First-principles data

1. Br6MgNaPm (space group P-31c): HSE (remark: 4f levels left out) calculated energy gap 5.10 eV
2. C24H40N2O4 (space group P-1): HSE calculated energy gap 4.89 eV
3. IrNa2O4Sr (space group I-4m2): HSE calculated energy gap 2.42 eV
4. I6LaRbTl2 (space group R3): r²SCAN+rVV10 calculated energy gap 3.10 eV
5. As2La3Pt4 (space group C2/m): r²SCAN calculated energy gap 0.00 eV
6. La3Cu2AmO8 (space group P4mm): HSE calculated energy gap 0.00 eV
7. YCu2O4 (space group C2/c): HSE calculated energy gap 1.84 eV
8. F6OPb2V (space group C2/c): HSE calculated energy gap 3.96 eV
9. Pu2Rb2Se6U (space group C2/m): HSE calculated energy gap 1.82 eV
10. ILi2O6Tl (space group R3): HSE calculated energy gap 2.41 eV
11. Ba2O10P2U (space group C2/m): HSE calculated energy gap 4.25 eV
12. Ge2HgNpO8 (space group C2/m): HSE calculated energy gap 2.99 eV